First-principles data

B3P2N (space group #63) / LDA (remark: doubtful: the cell and its end members may not have kept one structure) / mixing enthalpy with respect to P63/mmc BN and P63/mmc BP: 131.1 meV per atom